* bare Ge(111), with adatoms and rest atoms (2×2), etch step CF3I(g) → CF3 (on 1 Ge) + I (on 1 Ge) (CF3I breaking its C-I bond), 1.66 nm² cell: r²SCAN+rVV10 iodine–carbon separation in the transition state for the bond that breaks 2.71 angstrom